Computed values

AgAlTe2(11-20) slab [R-3m, No. 166], thickness t = 4.1 Å by GGA-PBE -> calculated smallest direct gap 2.252 eV; vs expt.: bulk AgAlTe2 (chalcopyrite, I-42d): band gap 2.2 eV
GeSi3C3Sn [Cm, No. 8], P replacing Si (next to 2 C), 16.7% P doping by GGA-PBE -> density of states within about 0.4 eV of the Fermi level 0.141 states/eV per atom
Hg3In [Pmmn], (100) surface, 11.4 Å film by GGA-PBEsol -> work function 4.25 eV
Cu2CdSn [P-6m2, No. 187] by MACE-MPA-0 (machine-learned potential) (remark: without LO-TO splitting) -> highest zone-center phonon frequency 208 cm-1
Nb2CN [Imm2, No. 44], neutral missing C atom, 32-atom simulation cell by GGA-PBEsol -> density of states within about 0.4 eV of the Fermi level 0.475 states/eV per atom
Zr, thin (10-11)-oriented layer, ≈10 Å thick, Zr → Hf substitution at the outermost Zr sites by GGA-PBE -> density of states within about 0.2 eV of the Fermi level 1.431 states/eV per atom
Ti3CN2 [P-3m1, No. 164] by vdW-DF-cx -> density of states within about 0.2 eV of the Fermi level 0.388 states/eV per atom
Mg5ZnO6 [Amm2, No. 38], neutral missing Zn atom, 48-atom supercell, referenced to the pure elements by r2SCAN meta-GGA (remark: doubtful: it includes the strain energy of another functional's geometry) -> formation energy 5.35 eV
WN [P3m1, No. 156], neutral H interstitial defect, 36-atom simulation cell by r2SCAN meta-GGA -> density of states within about 0.4 eV of the Fermi level 0.584 states/eV per atom
ordered InP0.25As0.5Sb0.25 [Amm2, No. 38], neutral Sb on the P site, 32-atom supercell, referenced to the pure elements by GGA-PBE -> formation energy 0.16 eV
WCrO6 [P4/n, No. 85], 2D sheet, 1L by DFT-LDA (remark: doubtful: the gap is so narrow that the bands may be crossed or inverted) -> calculated band gap 0.09 eV
InGa2P3 [P3m1, No. 156], neutral missing P atom (next to 4 Ga), 24-atom simulation cell by GGA-PBEsol (remark: doubtful: the moment doesn't fit the electron count, so bands are partly filled on this k-mesh) -> net spin moment of the cell 0.554 μB, largest spin moment on one atom 0.052 μB